First-principles data

hexagonal Cd₃SSe₂ in P6₃mc by HSEsol → theoretical E_gap 1.48 eV
MgAg2Zn in Fm-3m, Pb substituting for Mg, 1 in 8 by DFT-LDA → density of electronic states g(E) within roughly 0.4 eV on either side of the Fermi level 0.255 states/eV per atom
hexagonal Mg₃RuPd₂Sn₃ in P6̄2m, (101̄0) face, 6.6 Å thick by r2SCAN meta-GGA → surface energy γ 1.09 J m⁻²
tetragonal TiAu₂ in I4/mmm, Ag atom occupying an Au lattice site, on 1 of 18 sublattice sites by N12 → density of electronic states g(E) within roughly 0.4 eV on either side of the Fermi level 0.862 states/eV per atom, spin polarization ratio near the Fermi energy 7.74 %, net spin magnetisation per cell 1.622 μ_B, maximum local spin moment 0.153 μ_B
rhombohedral Y₈GeAs₄S₃ in R3̄m, neutral As-on-S antisite defect, 32-atom cell, μi = μi(pure element) by HSE06 hybrid DFT (remark: doubtful: it includes the strain energy of another functional's geometry) → E_form 0.91 eV
tetragonal Sc₂Ti₂Ni₇Pd₅ in I4̄2m by MACE-MPA-0 (machine-learned potential) → atomic volume 13.8 Å^3/atom
cubic Ca₆ZrSe₈ in Fm3̄m, neutral Se-site vacancy (5-fold site), simulation box of 30 atoms by DFT (PBEsol) (remark: doubtful: the moment doesn't fit the electron count, so bands are partly filled on this k-mesh) → net spin magnetisation per cell 1.51 μ_B, maximum local spin moment 0.179 μ_B
rhombohedral SrAl₂As₂ in R3̄m, Ge atom occupying an Al lattice site, on 1 of 14 sublattice sites by r2SCAN meta-GGA → net spin magnetisation per cell 1 μ_B, maximum local spin moment 0.135 μ_B
Mn₃Co, (0001)-oriented film, film thickness ~8 Å by HSE06 hybrid DFT → theoretical E_gap 0.00 eV
Au7AgIn2Sn2 in C2/m, Ga substituting for Sn, 1 in 4 by MS-PBEl (remark: doubtful) → density of electronic states g(E) within roughly 0.4 eV on either side of the Fermi level 0.349 states/eV per atom
Mg2Rh in P-62m by PET-OMat-S (machine-learned potential) (remark: without LO-TO splitting) → ω_max(Γ) 338 1/cm
tetragonal ScZrInGa in P4mm, (110) face, 4.3 Å thick by r2SCAN meta-GGA → mean nearest-neighbour distance 2.931 Å, slab thickness between the outermost nuclei 2.445 Å, shortest interatomic distance d_min 2.851 Å